crystal; space group; functional; ΔHf [eV per atom]
Rb2SrMgBr6; P21/c, monoclinic; r2SCAN+rVV10; -2.04
Mg3Zr2Ga3; Pmmm, orthorhombic; r²SCAN; -0.41
LaIr5P2; Immm; r²SCAN; -0.73
CsRbHg2Cl6; C2/c; r2SCAN+rVV10; -1.41
BaMo6Te3S3; P-6; r2SCAN+rVV10; -0.75
Ba3Bi2CdO9; P-3m1; r²SCAN; -1.94
Hf2TiNi2Pd2P4; Pm, monoclinic; r²SCAN; -1.00
Mg2MnNb2O8; C2/c, monoclinic; r2SCAN+U; -2.93
Y6SbAs2Te3; C2/m, monoclinic; r2SCAN+rVV10; -1.69
YPa2O6; Immm, orthorhombic; r²SCAN; -3.97
Ca2Au2In3; C2/m, monoclinic; r²SCAN; -0.62
ScZr3Zn6; P21/m, monoclinic; r²SCAN; -0.28
K2CeAcSe4; P2/m, monoclinic; r2SCAN+rVV10; -2.06
LuCrOS2; C2/m; r²SCAN; -2.20
Hf2Au8Al; Immm, orthorhombic; r²SCAN; -0.40
Sr2In5Sn; I4mm, tetragonal; r²SCAN; -0.44